According to rev-vdW-DF2, an atomic H adlayer on the Ni/Si-terminated NiSi(010) surface (b < a < c, 10.4×10¹⁴ H atoms/cm²) (remark: this method missed its lab check on pure metals) has an average H binding energy per atom relative to gas-phase ½ H2, negative when exothermic of -0.35 eV. At the r2SCAN+rVV10 on rescaled rev-vdW-DF2 geometries level, a layer of atomic H on the TiN(100) surface (9.8 × 10¹⁴ H atoms/cm²) (remark: the same calculation in rev-vdW-DF2 missed its lab check on pure metals; metastable, as a structure with two adatoms bonded lies lower) shows an average H binding energy per atom relative to gas-phase ½ H2, negative when exothermic of 0.29 eV.